Simulation summary

Within r2SCAN+D4, AsSeBr (space group P6<sub>3</sub>mc) is found to have a m<sub>e</sub>* of 0.43 m_0.

VS<sub>2</sub>H (space group R3m) (under uniaxial strain of +2% in the [1-100] direction) was studied in r2SCAN (remark: doubtful), where its m<sub>e</sub>* equals 1.03 m_0.

Within r2SCAN+D3(BJ), C<sub>26</sub>H<sub>18</sub>Se<sub>2</sub> (space group P-1) (at p = 1 GPa) (remark: doubtful) is found to have a m<sub>e</sub>* of 7.65 m_0.

Within LDA, WAlO<sub>4</sub> (space group C2/m) ((100)-plane biaxial strain: +1%) (remark: doubtful) is found to have a m<sub>e</sub>* of 3.32 m_0.

thiourea (CH<sub>4</sub>N<sub>2</sub>S) (space group Pnma) (at p = 6 GPa) was studied in vdW-DF, where its m<sub>e</sub>* equals 1.24 m_0.

Within LDA, okayamalite (Ca<sub>2</sub>B<sub>2</sub>SiO<sub>7</sub>) (under uniaxial strain of +2% in the [100] direction) is found to have a m<sub>e</sub>* of 0.57 m_0.

Within rVV10, C<sub>4</sub>H<sub>4</sub>O<sub>2</sub> (space group P2<sub>1</sub>) (at p = 1.5 GPa) is found to have a m<sub>e</sub>* of 1.68 m_0.

A freestanding sheet of NbSe<sub>2</sub>Cl<sub>2</sub> (uniaxial strain ε<sub>yy</sub> = -1%, y in-plane and ⊥ shortest lattice vector) was studied in HLE17, where its m<sub>e</sub>* equals 1.29 m_0.

Within HSE06, IrAuS<sub>4</sub> (space group P2/m) ((001)-plane biaxial strain: +2.25%) is found to have a m<sub>e</sub>* of 0.51 m_0.

Within PBEsol, Zn<sub>6</sub>STe<sub>5</sub> (space group P3m1) is found to have a m<sub>e</sub>* of 0.12 m_0.

Ca<sub>2</sub>BiInS<sub>5</sub> (space group Cmc2<sub>1</sub>) was studied in r2SCAN, where its m<sub>e</sub>* equals 0.31 m_0.

Sc2Se2Te (space group Immm) (+0.5% biaxial strain in the (001) plane) was studied in SCAN+rVV10, where its m<sub>e</sub>* equals 0.55 m_0.

Within rev-vdW-DF2, WSe<sub>2</sub> (tungsten diselenide) (space group P-6m2) (at p = 2 GPa) is found to have a m<sub>e</sub>* of 0.46 m_0.

HgZn3S4 (space group P3m1) (-2% biaxial strain in the (0001) plane) was studied in TASK, where its m<sub>e</sub>* equals 0.25 m_0.

wurtzite zinc selenide was studied in PBEsol, where its m<sub>e</sub>* equals 0.10 m_0. Experiment gives ZnSe (F-43m) an electron mass of 0.16 m_e (zone-centre band edge, estimated for 0 K).

Ag3InP2O8 (space group C2/m) (+3% biaxial strain in the (001) plane) was studied in HSE06, where its m<sub>e</sub>* equals 0.41 m_0.